Crystal & Case & Theory & Remark & C_Q (e²qQ/h) of ⁷¹Ga [MHz] \\
\hline
amorphous InGaZnO$_4$ with a low mass density of 4.75 g cm⁻³ & Ga atom (bonded to 4 O; 3.83 Å from the defect) at interstitial H (charge +1; as a hydroxyl; nearest metals Ga at 2.4 Å, Ga at 2.6 Å, Zn at 2.7 Å, Zn at 2.9 Å and In at 3.2 Å) & LAK on r2SCAN geometries & such values missed their lab check; a learned potential made the glass & 23.6 \\